{"compound": "Mn3Pt", "space_group": "Pm-3n", "method": "DFT-LDA", "magnetization M [μB per atom]": 2.10}
{"compound": "LaCuTa2O7Cl", "space_group": "P4/mmm", "method": "MS0", "magnetization M [μB per atom]": 0.00}
{"compound": "Ti2Cu", "space_group": "Fd-3m", "method": "r2SCAN meta-GGA", "magnetization M [μB per atom]": 0.50}
{"compound": "KMnC3N3", "space_group": "Fm-3m", "method": "DFT (PBEsol)", "magnetization M [μB per atom]": 0.12}